hafnium tin antimonide (Hf2SnSb3) (P-4m2, #115), +0.75% biaxial strain in the (100) plane; WC; DOS within ~0.2 eV of EF 0.371 states/eV per atom